Calculated properties

Ir2Ni2Ge3Si in Pm by r²SCAN -> a 5.245 Å, unit cell dimension b 3.565 Å, cell length c 6.144 Å, calculated density 10.81 g/cc, mean NN distance 2.396 Å, ∠(a, c) of the conventional cell 90.25 degrees